Calculated properties

GGA-PBEsol gives BaTiO3 in the perovskite structure with 2 La and 2 Sc substituting for Ba and Ti, respectively, per 8 f.u. (single SQS, relaxed to zero stress) (remark: not checked against measurements) a total energy relative to the perovskite end members (0.75 BaTiO3 + 0.25 LaScO3) of 25.7 meV per formula unit.